At the PBE0-D3(BJ)/SMD//B3LYP-D4 level, the aqueous cleavage of the Si-H bond of Si(SiH3)(OH)2-H (a cluster model of silicon) by water (helped by NH3) (3 further explicit waters, etchant at 1 mol/L, associative path) (remark: this method missed its lab check) shows a reactant-complex free energy at 25 °C, referenced to the free reactants of 5.2 kJ/mol, a Gibbs energy of activation for TS1 measured from the separated reactants (Si-O formation and H transfer, 25 °C) of 44.4 kJ/mol, a G(adduct intermediate) − G(separated reactants) at 25 °C of 39.0 kJ/mol, a ΔG_TS2 (Si-H breaking + H transfer, T = 25 °C, relative to the free reactants) of 57.5 kJ/mol and a ΔG of the product complex vs. separated reactants (25 °C) of -71.3 kJ/mol.

According to LAK on r²SCAN geometries, an O atom (bonded to 4 In; 2.94 Å from the defect) at an O vacancy (charge 0; the missing O was bonded to 3 In; nearest metals In at 1.8 Å, In at 2.0 Å, In at 2.5 Å, Zn at 3.4 Å and Ga at 3.5 Å) in amorphous mixed oxide of indium, gallium and zinc in the atomic proportions 2:3:1 (remark: such values missed their lab check; a learned potential made the glass) has a ¹⁷O quadrupole coupling C_Q (eQV_zz/h) of 3.76 MHz.

According to DFT (r2SCAN), the Ta_i defect in α-Al2O3 (R-3c, No. 167) (spin state with total moment 1 μB for defect charge +4 and 0 μB for defect charge +3) (remark: the same atoms are lower as another defect; an unsure charge correction; this method missed its lab check) has an ε(4+/3+) − E_v of 2.85 eV and an E_c − ε(4+/3+) of 4.30 eV.

According to rev-vdW-DF2, the bond-breaking step CH3CH2OH* → CH3CHOH* + hydrogen adatom on ruthenium (0001) with a preadsorbed PF3 density of 2.9 nm⁻² (lateral cell area: 1.02 nm²) has a stretched C-H bond length in the TS geometry (bond breaking) of 1.54 Å, a ν_imag of the transition state (magnitude, slab frozen) of 956 cm-1, a net Bader charge of the adsorbate at the transition state of -0.04 e and a zero-point energy correction to the forward activation energy of -0.17 eV.

At the HISS level, carbon on the oxygen site with added hydrogen near the interface of a-Al2O3 on a-In3GaZn2O8 (depth in a-In3GaZn2O8 = 2.3 Å, relative to interface 1) (remark: one site in one model; a metastable level in HSE06; the glass itself may hold the carrier; the same calculation in HSE06 missed its lab check) shows a (0/-1) charge transition level above the VBM of amorphous In3GaZn2O8 of 2.84 eV.

At the HSE06 ΔSCF on r²SCAN geometries level, an O atom (neighbours Zn at 1.92 Å (which has 4 O), Zn at 1.93 Å (4 O), In at 2.06 Å (5 O), Zn at 2.32 Å (4 O); 3.52 Å from the defect) at an O vacancy (charge +2; the missing O was bonded to 2 In and 1 Zn; nearest metals In at 2.4 Å, In at 2.4 Å, Zn at 2.7 Å, Zn at 3.0 Å and Zn at 3.4 Å) in amorphous In-Zn-O with In:Zn = 1:3 (remark: not checked against measurements; a learned potential made the glass; without the cell's charged background, about 0.2 eV higher per unit of positive charge) shows an O 1s core-level shift (CLS) from the mean O binding energy in the pristine film of 0.03 eV.

According to DFT-PBEsol, the band of the O-H stretch of weakly hydrogen-bonded OH bonded to Hf and two La (one mode per cell) at the reacting site before the step O-HfCl3* + H2O → O-HfCl2(OH)* + HCl (earlier: HfCl4 binds at O-H and loses Cl as HCl) on hydroxyl-covered (0001) facet of hexagonal-phase La2O3 (10.0 OH/nm²) (A_cell = 1.2 nm²) (remark: such values missed their lab check in r2SCAN+rVV10; one of several forms of this termination) has a vibrational frequency in the harmonic approximation of 3541 cm-1.

According to LAK on r²SCAN geometries, a Zn atom (bonded to 4 O at 1.95 to 2.11 Å) in amorphous In-Zn-O with In:Zn = 1:5 (pristine structure from quench run 4) (remark: such values missed their lab check; a learned potential made the glass) has a nuclear quadrupole coupling constant C_Q of ⁶⁷Zn of 30.1 MHz.

At the rev-vdW-DF2 level, a 4-atom Bi cluster on Si(111), with one CH3 on each top Si atom (unreacted with the surface) (remark: the same calculation in r2SCAN+rVV10 missed its lab check) shows a flat-lying to heaped or upright conversion energy of -1.68 eV.

According to RPBE on r²SCAN geometries, an extra Pt atom in amorphous TaB2 (relaxed from the largest voids, mean over sites) (remark: the same calculation in r2SCAN missed its lab check; a learned potential made the glass; some hops end in hardly any well; single hops understate the barrier to diffusion) has a min E_m (single hop) of 1.91 eV and a solution energy at the saddle point of the lowest-barrier hop, relative to bulk Pt of 2.36 eV.

At the LDA on r²SCAN+rVV10 geometries level, wz-GaN with V_N at the 180° DW on (11-20) (armchair IDB, q = +1, 1 defect per 114 Å² of wall, rigid planar wall motion) (remark: not checked against measurements; uncorrected for its images' field, which can attract the wall) shows an easier-direction activation barrier for a domain-wall step across the defect of 1.981 eV, a migration barrier for the domain-wall step through the defect, harder direction of 1.981 eV, an overall DW propagation barrier across the defect site (easier direction) of 2.578 eV and a highest overall energy barrier for domain-wall motion past the defect in the harder direction of 2.578 eV.

At the DFT-PBEsol level, a F adatom on V(110) shows a minimum adatom–V distance at the TS of the lowest-barrier hop of 1.96 Å, a vertical distance above the clean surface's outermost atom at the saddle of the minimum-barrier hop of 1.44 Å, a Bader charge at the saddle point for the most favorable hop of -0.74 e and a magnitude of the adatom's Hirshfeld magnetic moment (spin only) at the easiest hop's transition state of 0.00 μ_B.

According to DFT (r2SCAN), the Ni_B defect in cubic AsB (spin state with total moment 3 μB for defect charge 0 and 2 μB for defect charge -1) (remark: the carrier changes its orbital on the way; from an extrapolated curve; such barriers missed their lab check, and real ones can be far lower) has a classical barrier for electron capture at charge state 0 (configuration-coordinate diagram) of 0.80 eV and a hole capture barrier E_b (classical, CCD, initial charge state q = -1) of 0.28 eV.

According to DFT (r2SCAN), the Au_Cd defect in sphalerite-type CdTe (spin state with total moment 1 μB for defect charge 0 and 0 μB for defect charge -1) (remark: such energies were too low in their lab check) has a vertical transition energy for radiative electron capture, initial charge state 0 of 0.80 eV, a vertical electron photoionization energy of the defect in charge state -1 of 1.00 eV, a vertical emission energy for recombination of a valence band hole with the defect in charge state -1 of 0.18 eV and a vertical optical transition energy for hole ionization at q = 0 of 0.37 eV.

According to DFT (r2SCAN), the 13 non-hydroxyl O atoms (those within 4 Å of the defect) at interstitial H (charge -1; as a hydroxyl; nearest metals In at 2.5 Å, Ga at 2.6 Å, Ga at 2.6 Å, In at 3.0 Å and Ga at 3.2 Å) in amorphous In-Ga-O with In:Ga = 1:5 (remark: not checked against measurements; a learned potential made the glass; metals trap two of the electrons, and in HSE06 such forms are almost never as stable as charge +1; without the cell's charged background, about 0.2 eV higher per unit of positive charge) has an average initial-state O 1s BE shift vs. the same atoms in the defect-free cell of -0.04 eV.

At the r²SCAN+rVV10 level, a neutral Sb atom on N's site in H-covered AlN(0001)-2×2 with N adatoms (lateral cell size 1.00 nm²) shows a mean length of the Sb atom's bonds to the host (in the sixth atomic layer) of 2.48 Å.

According to PBEsol on HSE06 geometries, Ga_Si–Sc_Si in 4H-CSi (P6_3mc, No. 186) (4H polytype, charge -1, spin 1/2, on the hexagonal site of Si and the quasi-cubic site of Si, about Cs symmetry, nucleus: Si with 4 C at 1.83 to 1.88 Å, 1.83 Å from the atom with the most spin, mean of 2 alike) (remark: the isotropic part lacks core polarization) has an A_iso(²⁹Si) of 16.4 MHz and an anisotropic ²⁹Si hyperfine constant b (A∥ = a + 2b) of 0.30 MHz.

According to PBEsol ΔSCF on r²SCAN+rVV10 geometries, a surface Ga atom (bonded to 3 O, and to N of the adsorbate; 0.3 Å below the adsorbate-free surface's top heavy atom) beside reacted SiH(NMe2)3 (split into C4H12N2Si (on Ga and O), H (on Ga) and C2H6N (on Ga)) on bare β-Ga2O3(010) (coverage 0.73 per nm²) (remark: its lab check passed, but had no case like this; the surface is metastable, as it has a lower form; its calibration, in a metal, may not carry over; other products may be lower) has a Ga 2p3/2 BE (vs. E_vac of the adsorbate-free surface, one-point calibration to experiment) of 1123.00 eV.

At the rev-vdW-DF2 level, the band of the symmetric C-H stretch of CH3 bonded to Hf (one mode per cell) at the reacting site after the step O-H* + Hf(MeCp)2Me(OMe) → O-Hf(MeCp)2Me* + MeOH on α-cristobalite SiO2(101) with 4.9 single silanols per nm² (1.6 nm² cell) (remark: such values missed their lab check in r2SCAN+rVV10; the product may have lower forms) shows a vibrational frequency in the harmonic approximation of 2897 cm-1.

At the optB88-vdW//rev-vdW-DF2 level, the reaction Mo(HN(CH3)2)(N(CH3)2)3N* → Mo(N(CH3)2)3N* + HN(CH3)2* on Mo/N-terminated β-Mo2N(001) (remark: the same calculation in rev-vdW-DF2 missed its lab check; only an estimate, as no saddle converged) shows a forward activation barrier from the adsorbed reactant of 0.94 eV.

According to hybrid DFT (HSE06), Mg on Hf's site next to a vacancy of O in HfO2 (Pca21) (charge -1, spin 1/2, on the O site with 3 Hf at a mean 2.10 Å, about C1 symmetry, nucleus: Hf with 6 O at 2.01 to 2.23 Å, 3.56 Å from the atom with the most spin) (remark: the electron may be partly the host's own) has a Voronoi spin population of the atom of 0.204 electrons, a s-projected spin magnetization within the atom's PAW sphere of 0.003 electrons, a net p-electron spin within the atom's projector augmented-wave sphere of 0.006 electrons and a d-projected spin magnetization within the atom's PAW sphere of 0.078 electrons.

At the RPBE level, one Co adatom on Co(0001) with substitutional Pt at x = 0.25 in the first atomic layer (remark: not checked against measurements; the added element's arrangement is assumed) shows a minimum activation energy for surface diffusion by hopping of 0.475 eV.

At the hybrid DFT (HSE06) level, an O vacancy with added 2 F near the interface of SiO2 on the polar faces of 4H-SiC (5.0 Å into the amorphous SiO2 from interface 1, the Si face, (0001), of 4H-SiC against SiO2) (remark: one site in one model; not checked against measurements) shows a passivation energy E_pass vs. F2 molecules at E_F = E_v + E_g/2 of 4H-SiC (exothermic if negative) of -9.72 eV and a passivation reaction energy (negative if exothermic) from 2 HF, releasing H2 (Fermi level at mid-gap of 4H-SiC) of -3.91 eV.

At the r²SCAN on r²SCAN+rVV10 geometries level, a C atom (bonded to 3 H and C; one of 2 alike) of intact adsorbed AlMe2(OiPr) on bare Cu(111) (coverage 0.67 per nm²) shows a ground-state QTAIM charge of C of 0.00 e, a C Bader charge (core-hole state, incl. hole charge) of -1.11 e and a Bader electrons gained by the adsorbate upon core-hole creation (overestimates the charge transfer) of 0.33.

According to dielectric-dependent r²SCAN hybrid on r²SCAN geometries, In_Al at the As core of the 30° Shockley partial dislocation in AlAs (F-43m, No. 216) (Burgers vector 1/6⟨112⟩, line along ⟨110⟩, glide plane (111), core structure: glide set, with its core atoms paired along the line, one defect per 16.1 Å of line) (remark: the same calculation in r2SCAN missed its lab check in Si) has an E_b to the dislocation (q = 0, E_b > 0 attractive) of 0.19 eV.

At the hybrid DFT (HSE06) level, the V_O defect in α-OSn (P4/nmm, No. 129) (spin state with total moment 1 μB for defect charge +1 and 0 μB for defect charge 0) (remark: one charge is never the lowest (negative U); such barriers missed their lab check, and real ones can be far lower) shows a classical barrier for electron capture at charge state +1 (configuration-coordinate diagram) of 0.00 eV and a hole capture barrier E_b (classical, CCD, initial charge state q = 0) of 0.04 eV.

At the HISS level, the B_Be defect in wurtzite BeO (spin state with total moment 0 μB for defect charge -3 and 1 μB for defect charge -4, metastable form of the defect at charge -3) (remark: the same atoms are lower as another defect; an unsure charge correction; such barriers missed their lab check, and real ones can be far lower) shows a classical barrier for electron capture at charge state -3 (configuration-coordinate diagram) of 0.01 eV and a Marcus barrier for electron capture in charge state -3 of 0.00 eV.

At the ωB97X-D3(BJ) level, the transition state of the gas-phase ligand exchange WH(O)2Cl + AlH3 → WH2(O)2 + AlH2Cl (singlet path, step 1 of 2) shows a r_Al–Cl (bond formed during the reaction) of 3.91 Å and a bond order (Mayer) of the Al–Cl bond formed on going from reactants to products of 0.00.

At the r²SCAN+rVV10//rev-vdW-DF2 level, Mo(PF3)6* on N(CH3)2-precovered Si-terminated t-MoSi2(112) (1.2 N(CH3)2 per nm²) (lateral cell area: 1.65 nm²) (remark: the same calculation in rev-vdW-DF2 missed its lab check on clean surfaces) shows an adsorption energy E_ads (negative = bound) of -0.73 eV and a change in adsorption energy relative to the clean surface (positive = weaker binding) of -0.09 eV.

At the rev-vdW-DF2//r²SCAN+rVV10 level, the ligand transfer O* + SiF4 → O-SiF3* + F*, which hands F to a top Y atom (originally bonded to 5 O) on adsorbate-free Y2O3(111) (bixbyite) (A = 1.94 nm² per surface cell) (remark: not checked against measurements; the ligand ends on another atom) shows a product energy with respect to the separated reactants of -2.60 eV.

According to HSE06 on r²SCAN geometries, an O atom (bonded to 3 Ga; 3.49 Å from the defect) at an O vacancy holding one H (charge +1; as H on metal; the missing O was bonded to 2 In and 2 Ga; nearest metals Ga at 1.9 Å, In at 2.1 Å, In at 2.3 Å, Ga at 2.5 Å and Ga at 3.7 Å) in amorphous In-Ga-O with In:Ga = 1:2 (remark: such values missed their lab check; a learned potential made the glass; the structure isn't a minimum in HSE06) has a ¹⁷O quadrupole coupling C_Q (eQV_zz/h) of 6.38 MHz.

At the HSE06-D3(BJ)//r²SCAN+rVV10 level, the etch step (*Ge)2(*GeH)SiH + HCl(g) → (*Ge)(*GeH)SiHCl + *GeH (HCl breaking the Si-Ge back bond) on Si0.5Ge0.5(100)-(2×1), with one H on each dimer atom (at the Si that starts bonded to H at 1.49, Ge at 2.38, Ge at 2.39 and Ge at 2.45 Å, whose 2.38 Å bond breaks, 1.22 nm² cell) (remark: its k-points omit Γ, so the gap may be too wide; one random arrangement of the alloy) shows a computed electronic gap of the starting thin slab model, counting surface states of 2.07 eV, an E_HOMO − E_vac of the slab before reaction of -5.27 eV, a slab conduction band minimum (CBM) including surface states, relative to vacuum, before reaction of -3.20 eV, a computed energy gap E_g of the thin slab with its surface states at the transition state of 2.07 eV and a computed band gap of the thin slab with adsorbed products, including surface states of 2.16 eV.